r2SCAN run on ordered Hf₀.₅Zr₀.₅O₂ (Pc), Ag substitutional on Hf (AgHf), net spin 2 μB at charge +1 and 1 μB at charge 0, in a metastable form at charge 0 (remark: the same atoms are lower as another defect; the spin is unsure; one charge would lose its carrier to a band; such energies were too low in their lab check) finished: vertical emission energy if radiative (electron capture at charge +1) = 3.75 eV
DD-r2SCAN run on monoclinic HfO₂ (P2₁/c), pair made of a Nb substitutional on Hf and a Si substitutional on Hf (NbHf–SiHf), net spin 0 μB at charge +1 and 1 μB at charge 0 (remark: the host also self-traps holes; such values missed their lab check) finished: vertical emission energy if radiative (hole capture at charge 0) = 3.47 eV, vertical photoionization energy (hole release from charge +1) = 5.39 eV
HSE06 run on cubic C (Fd-3m), pair made of substitutional Si and interstitial H (Si_{C}–Hᵢ), net spin 1 μB at charge 0 and 0 μB at charge -1, in a metastable form at charge 0 (remark: the pair isn't bound at some charges; such energies were too low in their lab check) finished: vertical emission energy if radiative (electron capture at charge 0) = 1.60 eV, vertical photoionization energy (electron release from charge -1) = 2.37 eV, vertical emission energy if radiative (hole capture at charge -1) = 2.93 eV, vertical photoionization energy (hole release from charge 0) = 3.69 eV